Compound & Symmetry & Functional & Bulk modulus B0 [GPa] \\
\hline
Pt3Cu2 & R-3m & DFT-PBEsol & 238 \\